Simulation summary

We ran r²SCAN on Be2Cd5O7 (No. 5) and found that its mean atomic volume is 13 Å³/atom.